{"compound": "(101)-oriented alpha-cristobalite SiO₂ with a silanol number of 4.9 OH/nm2 (all single silanols)", "system": "reaction Zr-O-H* + Ti(OMe)4 → Zr-O-Ti(OMe)3* + MeOH (next cycle's ligand exchange; following O-H* + ZrCl4 → O-ZrCl3* + HCl and then O-ZrCl3* + H2O → O-ZrCl2(OH)* + HCl and then O-ZrCl2(OH)* + H2O → O-ZrCl(OH)2* + HCl and then O-ZrCl(OH)2* + H2O → O-Zr(OH)3* + HCl; the grafted Zr is bonded to one O and one OH of the surface), 1.63 nm² cell", "method": "HSE06-D3(BJ)//r2SCAN+rVV10", "lowest unoccupied orbital energy of the slab on the vacuum scale after the step, once any gaseous product has left [eV]": -1.84}
{"compound": "Si0.5Ge0.5(100)-(2×1), with one H on each dimer atom", "system": "etch step (*Ge)(*Si)(*SiH)GeF + HF(g) + H2O(g) → (*Ge)(*Si)GeF2 + *SiH2 + H2O(g) (HF breaking the Ge-Si dimer bond, with H2O as the proton's relay), at the Ge that starts bonded to F at 1.77, Si at 2.40, Si at 2.46 and Ge at 2.44 Å, whose 2.46 Å bond breaks, 1.22 nm² cell", "method": "r2SCAN+rVV10", "remark": "its k-points omit Γ, so the gap may be too wide; one random arrangement of the alloy", "lowest unoccupied orbital energy ε_LUMO of the slab relative to E_vac (post-step, any volatile product removed) [eV]": -3.69}